First-principles data

Task: estimate the r2SCAN-D4//ωB97X-D3(BJ) result for the gas-phase protolysis MoO2Cl2 + CH3CH(CH3)OH → MoO2(CH3CH(CH3)O)Cl + HCl (remark: the same calculation in ωB97M-V missed its lab check on transition metals' reaction enthalpies).
Answer: enthalpy change from reactants to products at 298 K -6.2 kJ/mol

Q: What does PW6B95-D3(BJ)//ωB97X-D3(BJ) give for the gas-phase protolysis Al(CH3CH(CH3)O)(CH3)2 + N2H4 → Al(NH2NH)(CH3)2 + CH3CH(CH3)OH?
A: The enthalpy change from reactants to products at 298 K is 43.0 kJ/mol.

Task: estimate the r2SCAN-D4//ωB97X-D3(BJ) result for the gas-phase silylation Co(acac)2 + SiH4 → Co(SiH3)(acac) + Hacac (Hacac: acetylacetone (enol), acac: acetylacetonate) (remark: not checked against measurements).
Answer: enthalpy change from reactants to products at 298 K 167.4 kJ/mol

Task: estimate the RPBE//PBE0-D3(BJ) result for the gas-phase reaction Si2H6 → 2 SiH3 (remark: not checked against measurements).
Answer: molar enthalpy of reaction at 298 K 284.2 kJ/mol

Task: estimate the PBE0-D3(BJ) result for the gas-phase reaction Be(NEt2)2 → BeH(NEt2) + EtN=CHMe (remark: not checked against measurements).
Answer: reaction enthalpy change, ΔH_rxn (298 K) 179.5 kJ/mol and reaction entropy at 298 K and 1 bar 176 J/(mol K)

Task: estimate the r2SCAN-D4//PBE0-D3(BJ) result for the gas-phase reaction GeEt4 + H2S → GeEt3(SH) + C2H6 (remark: not checked against measurements).
Answer: reaction enthalpy change, ΔH_rxn (298 K) -78.8 kJ/mol

Q: What does optB88-vdW//PBE0-D3(BJ) give for the gas-phase reaction NbBr5 → NbBr4 + Br (remark: not checked against measurements)?
A: The molar enthalpy of reaction at 298 K is 245.7 kJ/mol.

Task: estimate the PW6B95-D3(BJ)//ωB97X-D3(BJ) result for the gas-phase addition MoO2Br2 + Si2H6 → Mo(SiH3O)2Br2 (remark: not checked against measurements).
Answer: enthalpy change from reactants to products at 298 K -177.3 kJ/mol

Q: What does PW6B95-D3(BJ)//ωB97X-D3(BJ) give for the oxidative addition reaction MoI4 + NH3 → MoH(NH2)I4 in the gas phase (remark: the same calculation in ωB97M-V missed its lab check on transition metals' reaction enthalpies)?
A: The enthalpy change from reactants to products at 298 K is 91.4 kJ/mol.

Q: What does ωB97M-V//ωB97X-D3(BJ) give for the gas-phase protolysis IrCp(CO)2 + HCl → IrCl(CO)2 + CpH (remark: this method missed its lab check on transition metals' reaction enthalpies)?
A: The enthalpy change from reactants to products at 298 K is 104.6 kJ/mol, the Gibbs free energy change for the reaction at 100 °C and 1 bar is 87.7 kJ/mol, the Gibbs free energy change for the reaction at 200 °C and 1 bar is 83.3 kJ/mol, the Gibbs free energy change for the reaction at 300 °C and 1 bar is 79.0 kJ/mol and the Gibbs free energy change for the reaction at 400 °C and 1 bar is 75.0 kJ/mol.

Task: estimate the r2SCAN-D4//PBE0-D3(BJ) result for the gas-phase reaction Al(CH3CH(CH2)CH3)2(CH3) → Al(CH3CH(CH2)CH3)(CH3) + CH3CH(CH2)CH3 (remark: not checked against measurements).
Answer: molar enthalpy of reaction at 298 K 299.1 kJ/mol

Task: estimate the r2SCAN-D4//PBE0-D3(BJ) result for the gas-phase reaction AsCl3 + H2O → AsCl2(OH) + HCl (remark: not checked against measurements).
Answer: reaction enthalpy change, ΔH_rxn (298 K) 15.5 kJ/mol